[r²SCAN] sphalerite-type GaN with Be and Ge occupying 25% and 25% of the cation sublattice, respectively, stress-free, one quasi-random Ga24Be12Ge12N48 cell (remark: not checked against measurements): relative energy (wurtzite phase = 0) = -4.5 meV per formula unit
[HSE06 on r²SCAN geometries] In-Zn-O in the amorphous phase (In:Zn at. ratio 1:5), Zn atom (bonded to 4 O at 1.88 to 2.11 Å), defect-free, quenched sample 3 (remark: such values missed their lab check; a learned potential made the glass): ⁶⁷Zn NMR quadrupolar coupling parameter C_Q = -27.2 MHz
[rev-vdW-DF2] SiH2Cl2 coadsorbed with a pre-existing CH3 adlayer (10.3 per nm²) on Si-terminated C54-TiSi2(111), 1.36 nm² cell (remark: this method missed its lab check on clean surfaces; the surface itself rearranges; the layer rearranges into a lower form than its reference; an adsorbed state may be short-lived; the layer has a lower arrangement that the search missed; may include a further rebuilding of the surface; it binds differently on the clean surface): shift in adsorption energy vs. the clean surface (positive if weaker) = 0.19 eV
[r²SCAN with HSE06 band edges] zincblende ZnS [F-43m, no. 216], H_S defect (remark: this method missed its lab check): most positive stable charge state = 1 e, q_min (lowest stable charge state) = -1 e
[r²SCAN with half a core hole] amorphous oxide with a metal composition of In:Ga:Zn = 3:1:2, O atom (neighbours Ga at 1.88 Å (which has 5 O), Zn at 2.07 Å (5 O), In at 2.08 Å (5 O), Zn at 2.27 Å (5 O); 3.16 Å from the defect) at an O vacancy (charge +2; the missing O was bonded to 3 In; nearest metals In at 2.5 Å, In at 2.6 Å, In at 3.0 Å, Zn at 3.2 Å and Zn at 3.4 Å), 1 eV broadening, energy scale calibrated to ZnO's measured peak (remark: such values missed their lab check; a learned potential made the glass): O K-edge onset energy (σ = 0.25 Mb) = 531.44 eV, intensity-weighted mean energy of the O K-edge absorption (528–548 eV) = 538.99 eV, O K-edge NEXAFS peak position (1st of 3) = 534.8 eV, absorption peak position E_peak at the O K edge (peak 2 of 3) = 540.6 eV, O K-edge absorption peak energy (3rd of 3 peaks) = 545.6 eV
[ωB97X-D3(BJ)] product complex of the gas-phase abstraction Al(CH3CH(CH3)O)(CH3)2 + O → Al(CH3CH(CH3)O)(CH2)(CH3) + OH, triplet: r_C–H (bond cleaved in the reaction) = 3.34 Å, Mayer bond order (MBO) of the C–H bond cleaved during the reaction = 0.00, r_O–H (bond formed during the reaction) = 0.96 Å, Mayer bond index of the O-H bond that the reaction creates = 0.94
[LAK ΔSCF on r²SCAN geometries] Ga-Zn-O in the amorphous phase (Ga:Zn at. ratio 1:1), defect-free, quenched sample 5 (remark: such values missed their lab check; a learned potential made the glass): average O 1s − Ga 2p core-level binding energy difference minus that of crystalline β-Ga2O3 = -0.08 eV, shift of the mean ΔBE (O 1s − Zn 2p) from its value in crystalline ZnO = -0.12 eV
[HSE] diamond cubic Si [Fd-3m, no. 227], nearest-neighbor Ag_Si–H_i pair, charge 0, spin 1, about C3v symmetry, nucleus: Si with 4 Si at 2.35 to 2.36 Å, 5.8 Å from the atom with the most spin, mean of 6 alike (remark: not fully relaxed; the isotropic part lacks core polarization): smallest-magnitude principal value of the ²⁹Si hyperfine tensor = -2.90 MHz, intermediate-magnitude principal value of the ²⁹Si hyperfine tensor = -3.02 MHz, largest-magnitude principal component of A(²⁹Si) = -6.00 MHz
[optB88-vdW on rev-vdW-DF2 geometries] pristine m-HfO2(-111), ordered monolayer of the phosphonic acid C7H9O3P (R-PO(OH)2 → RPO3H* + H*, R = benzyl, H* on a surface anion) (remark: this kind of calculation missed its lab check; at one density or more, a proton has passed between the heads, so the equation gives their average form; at one density or more, protons moved, so the layer isn't quite the equation's product): packing density with the lower energy per molecule (2.29 vs. 4.58) = 2.29 molecules/nm²
[r²SCAN+rVV10] amorphous ZrO2, reaction Zr-O + H2S → Zr-SH + H-O of one molecule with one Zr-O bond, at one 2.01 Å bond picked for a low transition state, with the attacked Zr bonded to 6 O, and the leaving O to 3 Zr at angles of 99° and 151° to the bond, at the transition state (remark: a learned potential made the glass; other bonds change too; the highest of 2 saddles; the attacked bond doesn't fully break; a higher saddle may lie on the way): Bader charge on Zr at the site of attack = 2.62 e, net Bader charge on the departing O = -1.30 e, Bader charge on the S atom of the molecule = -0.27 e, partial charge (Bader) on the transferred H = 0.18 e
[r²SCAN on HSE06 geometries] wurtzite ZnO [P63mc, no. 186], Pd_Zn defect, charge +1, spin 3/2, about C3v symmetry, nucleus: O with 3 Zn at 2.01 Å and 1 Pd at 2.06 Å, 2.06 Å from the atom with the most spin: ¹⁷O quadrupolar coupling constant C_Q = -3.10 MHz, N↑ − N↓ in the atom's Voronoi cell = 0.281 electrons
[r²SCAN] Ga-Zn-O in the amorphous phase (Ga:Zn at. ratio 2:1), O atom (bonded to 2 Ga and 3 Zn at 1.93 to 2.30 Å), defect-free, quenched sample 8 (remark: such values missed their lab check; a learned potential made the glass): C_Q(¹⁷O) = 1.89 MHz, electric field gradient asymmetry parameter = 0.80